Simulation summary

[HSE06] HfVS2Te2 (space group P-6m2): electronic density of states near the Fermi level (within about 0.2 eV) = 0.220 states/eV per atom, spin polarisation near the Fermi level = -33.51 %, highest spin moment of any atom = 1.537 μB
[HSE06] Pd (space group Fm-3m), -1.5% biaxial strain in the (111) plane: electronic density of states near the Fermi level (within about 0.2 eV) = 1.436 states/eV per atom, Fermi velocity averaged over the Fermi surface = 3.946 10⁵ m/s
[r2SCAN+SOC] LaScPd2 (space group P4/mmm): electronic density of states near the Fermi level (within about 0.2 eV) = 0.889 states/eV per atom, Fermi velocity averaged over the Fermi surface = 4.347 10⁵ m/s
[HSE06] Sc2CoAg (space group P4/mmm): electronic density of states near the Fermi level (within about 0.2 eV) = 0.467 states/eV per atom, spin polarisation near the Fermi level = 20.12 %, highest spin moment of any atom = 1.774 μB